Ge5Si2 (Cm), As(Si) (site 3 of 4), on 1 of 12 sublattice sites | DFT (PBEsol) | energy of substitution 0.51 eV
MoCu2Al6 (P-3m1), W substituting for Mo, 1 in 4 | MACE-MPA-0 (machine-learned potential) | energy of substitution 0.48 eV
Sc2In3GaN6 (Cm), P(N) (site 6 of 6), on 1 of 24 sublattice sites | DFT (r2SCAN) | energy of substitution 3.04 eV
orthorhombic barium titanate, S(O) (next to 2 Ti), on 1 of 24 sublattice sites | DFT (r2SCAN) | energy of substitution 3.99 eV
Mg2RuCoSb2 (C2/c), Cu(Co), on 1 of 4 sublattice sites | BEEF-vdW (remark: doubtful: it includes the strain energy of another functional's geometry) | energy of substitution 0.27 eV
In4Ga2Te3Se3 (P3m1), Bi(Te) (site 3 of 3), on 1 of 9 sublattice sites | rVV10 | energy of substitution 1.24 eV
HfCoGe (P4/nmm), Ga(Ge), on 1 of 8 sublattice sites | hybrid DFT (HSE06) | energy of substitution 0.59 eV
yttrium indium oxide (P6_3cm), S(O) (site 3 of 4), on 1 of 18 sublattice sites | hybrid DFT (HSE06) | energy of substitution 3.57 eV